## rhombohedral La6RuIr2Rh (space group R3), Hf_La (site 2 of 2), substituted fraction x = 1/18
HISS results
N(E) within ~0.4 eV of EF: 0.460 states/eV per atom

## W2C (space group Pbcn)
optB88-vdW results
N(E) within ~0.4 eV of EF: 0.504 states/eV per atom

## tetragonal TiWRh3Co3 (space group P-4m2)
WC results
N(E) within ~0.4 eV of EF: 0.869 states/eV per atom

## orthorhombic Cs4Mg2SnSi (space group Amm2)
DFT (PBEsol) results
direction-averaged hole mass mh (harmonic mean): 0.643 m_0
Hill shear modulus: 5.45 GPa
Hill-averaged Young's modulus: 14.25 GPa
ω_max(Γ) of the simulation cell: 349.1 1/cm
energy of mixing ΔE_mix (reference states: Cs2MgSi and Cs2MgSn, both in space group Cmcm): 0.731 meV atom⁻¹
νH: 0.307